{"formula": "AsBa2Pd6Si", "sg": "R-3m", "case": "neutral vacant Pd site, simulation box of 30 atoms", "xc": "r2SCAN meta-GGA", "density of states within about 0.4 eV of the Fermi level [states/eV per atom]": 0.349}
{"formula": "CoFeMn2N4", "sg": "I-4", "xc": "r2SCAN meta-GGA", "density of states within about 0.4 eV of the Fermi level [states/eV per atom]": 0.711}
{"formula": "Ag2AlCu3", "sg": "P2/m", "xc": "DFT-LDA", "density of states within about 0.2 eV of the Fermi level [states/eV per atom]": 0.280}
{"formula": "AsCa2CdSb", "sg": "Cmc2_1", "xc": "PET-MAD-S 1.6 (machine-learned potential)", "lowest optical phonon at the zone centre (negative if imaginary) [cm⁻¹]": 53.76}
{"formula": "Y6AlSb2", "sg": "P-62m", "xc": "PET-OMAD-S (machine-learned potential)", "remark": "without LO-TO splitting", "top optical phonon [cm⁻¹]": 302}
{"formula": "BiSc5Te4", "sg": "Immm", "case": "neutral Bi on the Sc site (site 2 of 3), simulation box of 30 atoms", "xc": "r²SCAN-L", "density of states within about 0.4 eV of the Fermi level [states/eV per atom]": 0.732}
{"formula": "Ag4BaLa3", "sg": "P4/mmm", "xc": "HSE06 hybrid DFT", "density of states within about 0.4 eV of the Fermi level [states/eV per atom]": 0.731}
{"formula": "AlB2-type chromium diboride", "case": "Zr incorporated on the Cr sublattice, 1 in every 8 substituted", "xc": "HISS", "density of states within about 0.4 eV of the Fermi level [states/eV per atom]": 0.166, "spin polarisation near the Fermi level [%]": 13.50, "net spin moment of the cell [μB]": 16.95, "largest spin moment on one atom [μB]": 2.731}